Computed values

Task: estimate the r2SCAN meta-GGA result for lithium substituting for magnesium in Mg4LaY in #216 (1/32 substitution).
Answer: density of states within about 0.4 eV of the Fermi level 0.921 states/eV per atom

Q: What does HSE06 hybrid DFT give for SrCa2LaNi in #123?
A: The density of states within about 0.4 eV of the Fermi level is 0.698 states/eV per atom.

Task: estimate the r2SCAN meta-GGA result for neutral antisite titanium on the palladium sublattice in TiPtPd in #62 (cell size N_atoms = 24).
Answer: density of states within about 0.4 eV of the Fermi level 0.682 states/eV per atom

Q: What does r2SCAN meta-GGA give for a neutral palladium vacancy defect in PdMoP2 in #194 (cell size N_atoms = 32)?
A: The density of states within about 0.4 eV of the Fermi level is 0.342 states/eV per atom.